Calculated properties

A (110)-oriented surface of MnTa3 (space group #123) (4.4-Å-thick slab) was studied in BEEF-vdW (remark: doubtful: it includes the strain energy of another functional's geometry), where its E_surf equals 2.74 J/m^2.